Simulation summary

When interstitial O in beta-Si3N4 in P63/m (charge 0, Cs symmetry, atom: the defect's O, with 1 N and 1 Si as neighbours) is calculated with HSE06 at r2SCAN's lattice, the single-atom (Einstein) wavenumber (stiffest axis, with all other atoms held) is 688 cm-1.